Computed values

At the B2GP-PLYP-D3(BJ)//ωB97X-D3(BJ) level, the gas-phase dissociative electron attachment e⁻ + YCl2(OMe) → YCl2 + OCH3⁻ (remark: not checked against measurements) shows an E_th (thermochemical, 0 K) of 3.55 eV.
At the ωB97M-V//ωB97X-D3(BJ) level, the gas-phase dissociative electron attachment e⁻ + SnMe3(OCH2CF3) → SnMe2(OCH2CF3)⁻ + CH3 (remark: not checked against measurements) shows an E_th (thermochemical, 0 K) of 0.67 eV.
At the RPBE-D3//r2SCAN+rVV10 level, Si(OEt)4 adsorbed on hydroxylated bixbyite Y2O3(111), with 3.1 bridging OH per nm² (coverage 0.52 × 10¹⁴ cm⁻², molecular state) (remark: not checked against measurements) shows a binding energy to the surface (negative if bound) of -1.95 eV.
At the PBEsol level, anatase TiO2 co-doped with 2 In on Ti and 2 F on O sites per 8 formula units (lowest in energy of the arrangements tried, relaxed to σ_ij = 0, P-421m space group, indexed on the ideal anatase cell with a ≤ b) (remark: the same calculation in r2SCAN+rVV10 missed its lab check) shows a soft TO mode frequency for E ∥ a of 150 cm⁻¹, a frequency of the b-polarised soft phonon of 150 cm⁻¹, a soft-mode wavenumber along c of 170 cm⁻¹, a soft-mode fraction of the ionic dielectric constant along a of 0.12, a fraction of the b-axis ionic permittivity due to the soft mode of 0.12 and a proportion of the ionic dielectric response along c arising from the soft phonon of 0.33.
According to PBEsol, In,Ta-codoped polar orthorhombic Hf0.5Zr0.5O2 (Pca2₁) with 12.5% In and 12.5% Ta on the cation sites (stress-free, Hf12Zr12In4Ta4O64 SQS supercell, one configuration) has an average low-frequency dielectric constant at constant strain of 25.0, an ε_aa(0) at fixed strain, a being the long axis of 21.9, an ε_22(0), electronic plus ionic, at fixed strain of 27.5 and a polar-axis (c) static dielectric constant, strain-clamped of 25.5.
According to r2SCAN, beryllium- and hafnium-codoped wurtzite AlN, with 25% and 25% of cation sites occupied, respectively (σ = 0, monodomain, single SQS configuration, Al24Be12Hf12N48) (remark: not checked against measurements) has a piezoelectric tensor component e33 of 3.00 C m⁻², a piezoelectric tensor component e31 of -0.47 C m⁻², a piezoelectric tensor component e15 of 0.01 C m⁻² and a substrate-clamped piezoelectric coefficient (e31,f) of -1.95 C m⁻².
At the rev-vdW-DF2 level, the band of the symmetric N-H stretch of weakly hydrogen-bonded NH2 bonded to Si (one mode per cell) at the reacting site after the step N-H* + SiMe2(NMe2)2 → N-SiMe(NMe2)2* + CH4 on β-Si3N4(0001) with surface densities of 6.0 nm⁻² for NH2 and 6.0 nm⁻² for NH (cell area 1.5 nm²) (remark: such values missed their lab check in r2SCAN+rVV10; the product may have lower forms) shows a harmonic frequency of 3354 cm⁻¹.
According to harmonic transition-state theory on RPBE//rev-vdW-DF2, the reaction SiH2CH3* → SiHCH3* + H* on Si-terminated MnP-type RhSi(011) (axes b < a < c) has a log10 of the forward rate coefficient in s⁻¹ at 200 °C of 11.2, a log10 of the forward rate coefficient in s⁻¹ at 300 °C of 11.6, a log10 of the forward rate coefficient in s⁻¹ at 400 °C of 11.8 and a 300 °C reverse rate constant per site at unit coverages, log10(k/s⁻¹) of 10.4.
At the r2SCAN-D4/SMD//B3LYP-D4 level, the aqueous cleavage of the Si-N bond of Si(OH)3-NH2 (a cluster model of silicon nitride) by acetic acid (3 added explicit waters, c(etchant) = 1 mol/L, along the associative path) (remark: this method missed its lab check) shows a free energy of the pre-reaction complex with respect to the isolated reactants at 25 °C of -5.9 kJ/mol, a G_rel of the 1st TS (forming Si–O bond, 25 °C, zero at separated reactants) of 5.0 kJ/mol, a G(adduct intermediate) − G(separated reactants) at 25 °C of -21.4 kJ/mol, a ΔG of TS2 vs. separated reactants (Si–N cleavage, 25 °C) of 8.1 kJ/mol and a Gibbs free energy change from the separated reactants to the product complex at 25 °C of -26.8 kJ/mol.
At the PBEsol ΔSCF on r2SCAN+rVV10 geometries level, an O atom (bonded to O, and to Ti of the surface; one of 2 alike) of intact adsorbed O2 on clean TiN(100) slab (surface concentration Γ = 0.86 nm⁻²) (remark: not checked against measurements) shows an O 1s binding energy shift relative to O bonded to 2 H in gas-phase H2O, with the work function of the adsorbate-free surface added of -5.77 eV.
According to HSE06 on r2SCAN geometries, an In atom (bonded to 6 O at 2.04 to 2.40 Å) in amorphous In-Zn oxide (In:Zn = 5:1) (defect-free, quenched sample 2) (remark: such values missed their lab check, which had only other elements; a learned potential made the glass) has a ¹¹⁵In nuclear quadrupole coupling constant (C_Q) of -304 MHz.
At the r2SCAN+rVV10//rev-vdW-DF2 level, CH3Br_ads → CH3_ads + Br_ads on silicon-terminated NbSi2(10-12) (remark: not checked against measurements) shows a reaction energy relative to isolated adsorbed species, without coadsorbate interactions of -2.14 eV.
According to r2SCAN+rVV10 on rescaled rev-vdW-DF2 geometries, N in place of one Si atom 5.1 Å below the Si-terminated C49-TiSi2(021) surface (axes a < c < b, N relaxes off the site) (remark: the same calculation in rev-vdW-DF2 missed its lab check on pure metals; the real surface would probably be partly covered by its own adatoms) has an energy change on replacing one silicon atom with nitrogen drawn from gaseous NH3 less 3/2 H2, the removed atom going to solid silicon of 2.99 eV.
At the r2SCAN level, an O atom (bonded to 1 In and 2 Ga; 3.07 Å from the defect) at an O vacancy (charge +2; the missing O was bonded to 2 In and 1 Ga; nearest metals In at 2.4 Å, Ga at 2.5 Å, In at 2.6 Å, Ga at 3.2 Å and In at 3.4 Å) in a-InGaZnO4 at a low density of 5.24 g/cm³ (remark: not checked against measurements; a learned potential made the glass; without the cell's charged background, about 0.2 eV higher per unit of positive charge; with the core hole its sign may differ) shows an initial-state contribution to the O 1s binding energy shift from the average over O atoms in the defect-free film of 1.16 eV and an O 1s binding energy shift in the initial-state approximation, relative to the same atom without the defect of 1.06 eV.
At the PBEsol ΔSCF on r2SCAN+rVV10 geometries level, a surface Ru atom (bonded to H, 6 Al and 4 Ru, and to C of the adsorbate; 0.1 Å above the adsorbate-free surface's top heavy atom) beside reacted SiMe3F (split into C2H6FSi (on Ru) and CH3 (on Ru)) on clean RuAl(110) slab (surface concentration Γ = 1.00 nm⁻²) (remark: its lab check passed, but had no case like this; other products may be lower) shows a Ru 3d5/2 binding energy shift relative to the substrate peak of 0.17 eV.
According to transition-state theory with Eckart tunneling on ωB97M-V//ωB97X-D3(BJ), the gas-phase protolysis MoCl4 + (CH3)3CNH2 → Mo((CH3)3CNH)Cl3 + HCl (remark: this method missed its lab check on rates) has a decadic logarithm of the fraction of reactive collisions in the infinite-pressure limit at 100 °C of -9.8, a decadic logarithm of the fraction of reactive collisions in the infinite-pressure limit at 200 °C of -8.9, a decadic logarithm of the fraction of reactive collisions in the infinite-pressure limit at 300 °C of -8.2 and a decadic logarithm of the fraction of reactive collisions in the infinite-pressure limit at 400 °C of -7.7.
According to r2SCAN, an O atom (bonded to 4 Zn; 3.43 Å from the defect) at interstitial H (charge -1; as H on metal; nearest metals Zn at 1.6 Å, Zn at 1.7 Å, Zn at 2.4 Å, Zn at 2.6 Å and Zn at 3.1 Å) in amorphous In-Zn-O with In:Zn = 1:5 (remark: not checked against measurements; a learned potential made the glass; usually not the lowest form at this charge; without the cell's charged background, about 0.2 eV higher per unit of positive charge; with the core hole its sign may differ) has an initial-state contribution to the O 1s binding energy shift from the average over O atoms in the defect-free film of 0.17 eV and an O 1s binding energy shift in the initial-state approximation, relative to the same atom without the defect of -0.05 eV.
At the ωB97M-V/SMD//B3LYP-D4 level, the Ge-H cleavage reaction between the OH⁻ anion and SiGe in aqueous media (cluster model: GeH(SiH3)F-H) (3 added explicit waters, c(etchant) = 1 mol/L, along the associative path) (remark: this method missed its lab check; no saddle was found, so a constrained structure stands in for it) shows an electronic energy of the Ge–O bond-forming first transition state with respect to the separated reactants of -22.1 kJ/mol and an electronic energy change from the isolated reactants to transition state 2 (Ge-H bond dissociation) of 37.9 kJ/mol.
At the r2SCAN+rVV10 level, one Ne atom in glassy SiO2 (diffusion bottleneck of a single cell, in an Si6O6 ring, centered 2.3 Å from the closest atom of the guest-free glass, closest contact d(Ne–O) = 2.51 Å) (remark: not checked against measurements; a learned potential made the glass) shows a permeation energy barrier ΔE_perm (top of the easiest pathway through the glass, with the free gas as zero) of 0.24 eV, a percolation barrier for diffusion through the glass, measured from the deepest site of 0.40 eV and a ZPVE contribution to the permeation energy barrier of 0.03 eV.
At the rev-vdW-DF2 level, the clean α-Al2O3(0001) surface with an adsorbed Sb_3 cluster (no chemical reaction with the support) (remark: the same calculation in r2SCAN+rVV10 missed its lab check; the flat form isn't level) shows an energy of the heaped or upright form less the flat-lying form of 1.29 eV.
According to HSE06 ΔSCF on r2SCAN geometries, Al on Zr's site next to N on O's site in monoclinic ZrO2 in P21/c (charge +2, on the O site with 3 Zr at 2.05 to 2.16 Å, atom: N with 2 O at 1.42 to 1.46 Å, 1 Al at 1.90 Å and 1 Zr at 2.45 Å, part of the defect) (remark: such values missed their lab check) has a N 1s core-level shift with respect to N_O in the -1 charge state of 5.93 eV.
At the rev-vdW-DF2//r2SCAN+rVV10 level, the reaction Si2H6(g) → SiH3* + SiH3* (dissociative adsorption) at neighbouring atoms of two dimers in one row (bare Si and bare Si) on otherwise hydrogen-terminated Si(001) 2x1 surface (2.36 nm² surface cell) (remark: r2SCAN+rVV10 missed its lab check on barriers) shows an activation barrier from the adsorbed state of 0.14 eV, a transition state energy with respect to the isolated reactants of -0.29 eV, a reverse activation barrier E_a(rev) of 2.46 eV and an overall reaction barrier, maximum energy rise from any state to a subsequent state of 0.14 eV.
According to PBEsol on r2SCAN geometries, the model's 12 O atoms bonded to two Zr and one W in the orthorhombic Hf0.5Zr0.5O2 in a stack of orthorhombic Hf0.5Zr0.5O2 between W(001) electrodes with 6.0 more O per nm² (remark: atoms' shifts narrowly missed their lab check; one small model of the interface; the stack has a lower, rebuilt form; the shift's zero is unsure by a few tenths of an eV) has a mean initial-state O 1s binding-energy shift (relative to the mean line 3 to 5.5 Å from the metal in the orthorhombic Hf0.5Zr0.5O2) of 0.17 eV, a lowest initial-state O 1s binding-energy shift (relative to the mean line 3 to 5.5 Å from the metal in the orthorhombic Hf0.5Zr0.5O2) of -0.16 eV and a highest initial-state O 1s binding-energy shift (relative to the mean line 3 to 5.5 Å from the metal in the orthorhombic Hf0.5Zr0.5O2) of 0.46 eV.
At the rev-vdW-DF2 level, solid C4H9F3Ge (SMILES [CH3][Ge]([CH3])([CH3])[C](F)(F)F) (molecular crystal, sp. gr. P21/m, Z(primitive) = 2, assumed isotypic with the Si analogue) shows a d_avg(Ge–C) of 1.971 angstrom, a smallest intermolecular F–H separation of 2.60 angstrom, a shortest nonbonded H...H distance between molecules of 2.41 angstrom and a smallest intermolecular C–H separation of 3.07 angstrom.